Computed values

Experimentally, AlSb (F-43m) has a smallest direct gap of 2.22 eV (300 K, optical). When AlSb in F-43m is calculated with HSE06+SOC, the theoretical min. direct gap is 1.818 eV.